DFT results

We ran r2SCAN on r2SCAN+rVV10 geometries on a surface O atom (bonded to H and 2 Al, and to Hf of the adsorbate; donating an H bond to O; 1.4 Å below the adsorbate-free surface's top heavy atom) beside intact adsorbed Hf(OEt)4 on amorphous Al2O3 with 7.2 OH per nm² (coverage 0.45 per nm²) (remark: one small patch, and a learned potential made the glass; the surface is metastable, as it has a lower form; a bond of the surface opens) and found that its Bader atomic charge q(O) in the electronic ground state is -1.52 e and its Q_Bader of O (final state, incl. core-hole charge) is -0.92 e. We ran DFT (LDA) on polar orthorhombic (Pca21) Hf0.5Zr0.5O2 with La on 6.25% of the cation sites and Ta on 6.25% of the cation sites ((001) film at -2% biaxial strain, one quasi-random Hf14Zr14La2Ta2O64 cell, uniform polarization reversal through the tetragonal structure) (remark: not checked against measurements) and found that its ferroelectric switching barrier is 32.2 meV per formula unit, its ΔE between final and initial polarization states, E_final − E_initial, with dopants kept on their original sites is -8.5 meV per formula unit and its ½ΔP on switching, c-axis component is 57.6 μC/cm².